| Compound | System | Method | Remark | N 1s core-electron binding energy (CEBE) from the adsorbate-free substrate's vacuum level on a scale anchored to one measured line [eV] | N 1s relative binding energy (substrate line set to zero) [eV] | Initial-state component of the N 1s binding energy shift with respect to the substrate line [eV] | Screening component of the substrate-referenced nitrogen 1s binding-energy shift [eV] |
|---|---|---|---|---|---|---|---|
| β-Si3N4(0001) with 6.0 NH2 and 6.0 NH per nm² | N atom (in C2H7GaN; bonded to 2 H and Ga; accepting 2 H bonds from N, donating an H bond to N) of the adsorbed product of the step N-GaEt2* + NH3 → N-GaEt(NH2)* + C2H6 (earlier: GaEt3 binds at N-H and loses Et as C2H6), coverage 0.67 per nm² | r2SCAN ΔSCF on r2SCAN+rVV10 geometries | its lab check passed, but had no case like this; the product may have lower forms | 401.22 | 0.80 | 0.22 | 0.58 |